r2SCAN gives CrNa2Rh2Se6 (C2/m) a net magnetic moment μ of 0.2 μ_B/atom.
r2SCAN predicts that FeNiP2Sc (I-4m2) has a bare conduction-electron plasma energy Ep of 4.09 eV, a lowest of the three principal unscreened plasma energies of 3.71 eV, an energy of the lowest-lying plasmon of 19.71 eV, a fraction of incident sunlight absorbed by an opaque specimen of 48 %, a visible light transmission (VLT) through a 10 nm film of 29 % and a bandwidth of hyperbolic dispersion of 0.00 eV.
r2SCAN gives Y4IrGe3 (Pmm2) a DOS at EF with SOC of 0.61 per eV per atom.
r2SCAN gives B2 HgLa an ε′(633 nm) of -7.4 and an Im(ε) at 633 nm of 22.
r2SCAN predicts that Mg5Rh6Si (Cmmm) has an interband part of Im ε(ω) at a photon energy of 3 eV of 9.8 and an interband part of Im ε(ω) at a photon energy of 5 eV of 6.5.
HSE06 predicts that GeS4Zn2 (I-42m) has a theoretical band gap Eg of 3.6 eV.
r2SCAN predicts that Cu4Sr3Zn4 (C2/m) has a V/N of 22 Å^3/atom.
r2SCAN predicts that Al2Sc2Zn (P4/mbm) has a CIELAB lightness L* of 79, a CIELAB a* of 0.00, a b* (CIELAB color) of -1 and a chroma C* of 1.
r²SCAN+rVV10 gives Br6Fr2SbTl (Fm-3m) a dNN(Sb–Br) of 2.78 Å, a dNN(Tl–Br) of 3.07 Å and a dNN(Fr–Br) of 4.14 Å.
r²SCAN shifted to the HSE06 gap predicts that CdK2O2 (Pbcn) has a refractive index along the a axis at 589 nm of 1.83, a refractive index along the b axis at 589 nm of 1.87 and an index of refraction for c-polarized light (589 nm) of 1.96.
r2SCAN predicts that Sc7Zr2 (P-31m) has a ρλ along the worst axis of 28.5 ×10⁻¹⁶ Ω m².
r2SCAN predicts that Sc7C5 (C2/m) has an average atomic basin volume of scandium from Bader analysis of 10.6 Å3 and an average atomic basin volume of carbon from Bader analysis of 19.2 Å3.
r2SCAN gives ScTi3Sn2C2 (P3m1) a DOS at EF with SOC of 0.38 per eV per atom.
r2SCAN predicts that calcium orthotellurate (R3) has an electron effective mass in the ab plane of 0.63 m_0 and an electron effective mass along the c axis of 0.56 m_0.
r²SCAN+rVV10 predicts that Sr4GeSe5 (I4) has a K0 of 45 GPa.
r2SCAN gives InNiZr (Pmma) an interband part of Im ε(ω) at a photon energy of 0.5 eV of 31, an interband part of Im ε(ω) at a photon energy of 0.75 eV of 36, an interband part of Im ε(ω) at a photon energy of 1 eV of 28, an interband part of Im ε(ω) at a photon energy of 1.25 eV of 29, an interband part of Im ε(ω) at a photon energy of 1.5 eV of 29 and an interband part of Im ε(ω) at a photon energy of 2 eV of 24.
r2SCAN gives Ca2GaNSn (P21/m) a Sn 5p PDOS per atom integrated over occupied states of 3.5, a centre of gravity of the occupied Sn 5p states with respect to the Fermi energy of -2.24 eV, a N 2p PDOS per atom integrated over occupied states of 4.6 and a centre of gravity of the occupied N 2p states with respect to the Fermi energy of -3.22 eV.
r2SCAN predicts that Ni2PdSi2 (C2/m) has an interband part of Im ε(ω) at a photon energy of 3 eV of 11 and an interband part of Im ε(ω) at a photon energy of 5 eV of 9.6.
r2SCAN gives AuHfSi (Cmcm) a V/N of 17 Å^3/atom.
r2SCAN predicts that LaSc4Zn5 (P4/mmm) has an enthalpy of formation of -0.4 eV atom⁻¹.
r2SCAN gives GaScZr (I4mm) an interband part of Im ε(ω) at a photon energy of 0.5 eV of 58, an interband part of Im ε(ω) at a photon energy of 0.75 eV of 46, an interband part of Im ε(ω) at a photon energy of 1 eV of 33, an interband part of Im ε(ω) at a photon energy of 1.25 eV of 23, an interband part of Im ε(ω) at a photon energy of 1.5 eV of 22 and an interband part of Im ε(ω) at a photon energy of 2 eV of 19.
r²SCAN+rVV10 predicts that AgCaSn2Te4 (P2/m) has an optical reflectivity R at 450 nm of 48 %, an optical reflectivity R at 550 nm of 42 %, an optical reflectivity R at 633 nm of 40 % and an optical reflectivity R at 650 nm of 40 %.
r2SCAN gives CuLaPtSi2 (I-4m2) a DOS at EF with SOC of 0.38 per eV per atom and an atomisation energy per atom including spin-orbit effects of 5.31 eV atom⁻¹.
r2SCAN gives LaMgPdAg (R3m) a dNN(Mg–Pd) of 2.74 Å, a dNN(Mg–Ag) of 2.82 Å and a dNN(La–Pd) of 3.05 Å.